Calculated properties

When a near-interface Ga dangling bond backed by three N, SiO2 on the polar faces of GaN (0.7 Å into the GaN from interface 1, the Ga face, (0001), of GaN against SiO2, total charge 0, reaction: Ga• + NH3 → Ga-NH2 + H) is calculated with hybrid DFT (HSE06) (remark: one path at one site in one model; the dangling bond's spin starts on another atom; the released atom ends up bonded, not free; only one step of a longer route, starting from an intermediate; not checked against measurements), the energy of the initial state relative to the neutral dangling bond alone and NH3 in the gas is -1.19 eV, the energy of the transition state relative to the neutral dangling bond alone and NH3 in the gas is 0.34 eV and the energy of the final state relative to the neutral dangling bond alone and NH3 in the gas is 0.05 eV.